First-principles data

Q: What does r²SCAN ΔSCF on r²SCAN+rVV10 geometries give for an O atom (bonded to H and C, and to Hf of the surface; donating an H bond to F) of intact adsorbed iPrOH on a-HfO2 (6.7 F/nm²) (surface coverage 0.84 nm⁻²) (remark: its lab check passed, but had no case like this; one small patch, and a learned potential made the glass; the surface is metastable, as it has a lower form; a bond of the surface opens)?
A: The BE(O 1s) relative to E_vac of the surface prior to adsorption (single-line experimental calibration) is 539.04 eV, the O 1s chemical shift referenced to the substrate's own O 1s line is 3.41 eV, the ΔBE_initial(O 1s) vs. substrate peak is 1.90 eV and the final-state relaxation term in BE(O 1s) − BE(substrate O 1s) is 1.51 eV.

Task: estimate the r²SCAN ΔSCF on r²SCAN+rVV10 geometries result for a surface O atom (bonded to H and Si, and to Si of the adsorbate; 3.3 Å below the adsorbate-free surface's top heavy atom) beside intact adsorbed SiH2 on silylated SiO2 (α-cristobalite, (101) face) with 2.4 –OSi(CH₃)₃ and 2.4 residual OH per nm² (surface coverage 0.61 nm⁻²) (remark: its lab check passed, but had no case like this; one of several forms of this termination; at best metastable, as a reacted form is lower).
Answer: BE(O 1s) relative to E_vac of the surface prior to adsorption (single-line experimental calibration) 539.24 eV, O 1s chemical shift referenced to the substrate's own O 1s line 1.97 eV, ΔBE_initial(O 1s) vs. substrate peak 1.88 eV and final-state relaxation term in BE(O 1s) − BE(substrate O 1s) 0.09 eV

Q: What does PBEsol ΔSCF on r²SCAN+rVV10 geometries give for a surface O atom (bonded to 2 Al, and to W of the adsorbate; accepting an H bond from O; level with the adsorbate-free surface's top heavy atom) beside the adsorbed product of the step O-H* + W(NtBu)2(NMe2)2 → O-W(NtBu)2(NMe2)* + HNMe2 on (0001)-oriented α-Al2O3 with its surface hydroxylated to 15.3 bridging OH per nm² (surface coverage 0.73 nm⁻²) (remark: its lab check passed, but had no case like this; the product may have lower forms)?
A: The BE(O 1s) relative to E_vac of the surface prior to adsorption (single-line experimental calibration) is 533.76 eV and the O 1s chemical shift referenced to the substrate's own O 1s line is -0.58 eV.